Calculated properties

crystal & symmetry & case & lab value & method & result \\
\hline
Al1 Ga1 Te2 & Pnma & - & - & DFT-r2SCAN & computed minimum direct band gap 1.657 eV \\
Ge3 Se4 Sn1 & Pm & - & - & N12-SX & computed minimum direct band gap 1.446 eV \\
CuIn4AlS8 & P-42m & on the lattice of CuIn4AlSe8 & - & PBEsol+D3(BJ) & computed minimum direct band gap 0.364 eV \\
Al1 B2 N3 & I-4m2 & - & - & DFT-PBEsol & computed minimum direct band gap 3.458 eV \\
magnesium sulfide & P63/mmc & with the lattice vectors of MgSe & - & DFT-r2SCAN & computed minimum direct band gap 3.314 eV \\
zinc aluminate spinel & Fd-3m & (110) plane strained biaxially by -3% & - & SCAN0 & computed minimum direct band gap 7.205 eV \\
gallium vanadate & I41/amd & 6 GPa & - & DFT-HSE06 & computed minimum direct band gap 4.384 eV \\
Cd3ZnSe4 & Amm2 & +2.4% shear strain between [010] and [100] & - & r2SCANh & computed minimum direct band gap 1.641 eV; E(ε) − E(0) 0.514 meV atom⁻¹; shear stress 0.253 GPa \\
hafnium(IV) nitride & C2/m & - & Hf3N4 (cubic Th3P4 type, I-43d): band gap 1.8 eV (nearly direct; spectroscopy combined with theory, soft X-ray spectroscopy) & DFT-HSE06 & computed minimum direct band gap 1.965 eV \\
Cd1 Hg2 S5 Se1 Zn3 & Cm & (001) plane strained biaxially by +2.4% & - & DFT-PBEsol & computed minimum direct band gap 0.394 eV \\
Bi1 O1 Se1 & I4/mmm & 6 GPa & - & N12-SX & computed minimum direct band gap 1.450 eV \\
F6 Hg1 Mg1 Na2 & R3 & uniaxial strain ε = -1% along [1-100] & - & GW (G0W0 from PBE) & computed minimum direct band gap 6.101 eV \\